First-principles data

## K₂BaAu₄ [R3̄m, rhombohedral]
r2SCAN results
volumetric mass density: 6.54 g/cm^3
energy relative to competing phases: 25 meV per atom
cohesive energy (E_coh): 3.01 eV/atom
DOS(E_F): 0.34 per eV per atom

## Ba₂ScCl₇ [P4₂/m, tetragonal]
HSE06 results
theoretical bandgap: 5.5 eV

## TiNbN₂ [R3̄m, rhombohedral], (101̄4) facet
PBEsol results
work function φ: 3.1 eV

## Ti₃Ga₂Sn [Immm, orthorhombic], (100) facet, slab: large
learned potential, on a structure that it relaxed and DFT didn't results
E_ads(H) from an ML potential on its own relaxed geometry without DFT relaxation: -0.27 eV
E_ads(N) from an ML potential on its own relaxed geometry without DFT relaxation: -1.16 eV
E_ads(H) − E_ads(N) from an MLIP (MLIP-relaxed structure, no DFT relaxation): 0.89 eV

## Tl₆W₂TeO₁₈ [P321, trigonal]
r²SCAN+rVV10 results
bulk modulus: 139 GPa

## zinc sulfide [Pa3̄, cubic]
HSE06 results
theoretical E_g^dir: 2.37 eV
measured: ZnS (cubic, F-43m): band gap = 3.68 eV (298 K)

## Th₃CO₄ [R3̄m, rhombohedral]
a fit to the RPA's screening (on r²SCAN's bands) results
reciprocal screening length: 1.41 Å⁻¹

## nickel selenite [Pnma, orthorhombic]
r²SCAN+U+rVV10 results
V/N: 11 Å³/atom

## CaMgAl₂Sn₂N₆ [Cm, monoclinic]
the study of doping limits (r²SCAN, against HSE06's band edges) results
Fermi-level limit for hole doping, measured upward from the top of the valence band: 1.30 eV
E_C − E_F at the n-type doping limit: 0.33 eV
doping limit (lesser of n-type and p-type): 0.33 eV

## Y₄MnS₇ [Cm, monoclinic]
HSE06 results
theoretical E_g^dir: 1.98 eV
theoretical fundamental gap including spin–orbit effects: 1.79 eV

## RbNdS₂ [P6₃mc, hexagonal]
r2SCAN results
volumetric mass density: 4.10 g/cm^3

## TlY2Sc6Se3S9 [P-3m1]
r2SCAN results
bulk modulus: 29 GPa

## TiV₂C₂ [Fddd, orthorhombic], neutral C-site vacancy, C-rich
r2SCAN results
formation energy E_f: 2.1 eV

## ZnSnN2 [P31m], O on N's site
derived from HSE06, and from a hydrogen-like model (on r²SCAN+rVV10's band mass), and from the study of a defect (r²SCAN+rVV10, against HSE06's band edges) results
ionized donor formation energy with the Fermi level at the conduction band minimum: -1.06 eV

## inverse spinel nickel gallate [P4₁22, tetragonal]
r²SCAN+U results
E_f: -2.0 eV/atom

## GaAlN₂ [F4̄3m, cubic]
r2SCAN results
volumetric mass density: 4.75 g/cm^3
energy relative to competing phases: 20 meV per atom
cohesive energy (E_coh): 5.12 eV/atom

## Zr2SbN2 [P63/mmc]
r2SCAN results
magnetic moment per atom: 0.0 μ_B/atom

## BeSc₂GeS₆ [P2₁/c, monoclinic]
r2SCAN results
modulus of rigidity (G): 23 GPa
E: 58 GPa

## Li₆Bi₇Te₁₄ [P2/m, monoclinic]
r²SCAN+rVV10 results
magnetic moment per atom: 0.0 μ_B/atom

## Y23HfTaMo3O48 [P1]
r2SCAN results
E_f: -3.6 eV/atom

## Mg3TeSe2 [Cmcm]
HSE06 results
theoretical E_g^dir: 2.66 eV
theoretical fundamental gap including spin–orbit effects: 2.45 eV

## Na₂₁Sr₂O(CN₂)₁₁(NH₂) [Cm, monoclinic]
HSE06 results
theoretical fundamental gap including spin–orbit effects: 4.18 eV

## Na₇O₂(PO₄) [Pna2₁, orthorhombic], (011) facet
r2SCAN results
remark: may be polar
surface energy per unit area: 0.5 J/m²

## ScHf₂NbGe₈ [Imm2, orthorhombic]
RPBE results
RPBE adsorption energy of H: -0.04 eV

## (COS)(CO₂)₈ [Cm, monoclinic]
r²SCAN+D3 results
V/N: 15 Å³/atom

## Zr7Mo5C12 [P-62m]
r2SCAN results
V/N: 12 Å³/atom

## Sr₃MnGe₂O₉ [P3̄m1, trigonal]
r2SCAN results
E_f: -2.5 eV/atom

## W₃MoTe₁₂O₄₈ [P1̄, triclinic], (111) facet
r2SCAN results
remark: may be polar
surface energy per unit area: 1.3 J/m²

## BiInF₈ [C2/m, monoclinic], (001) facet
DD-RSH-CAM, as a correction to r²SCAN+rVV10 results
remark: the crystal distorts in a learned potential
depth of the valence band maximum below the vacuum level from DD-RSH-CAM: 15.24 eV
DD-RSH-CAM electron affinity: 5.90 eV

## Ni₃Al₂GeSe₄ [P6₃/mmc, hexagonal]
r²SCAN+rVV10 results
E_f: -0.5 eV/atom

## Mg₂SiS₄ [Fd3̄m, cubic]
r²SCAN+rVV10 results
magnetic moment per atom: 0.0 μ_B/atom

## Mg₄In₅ [Cmmm, orthorhombic], (170) facet
r²SCAN+rVV10 results
surface energy per unit area: 0.7 J/m²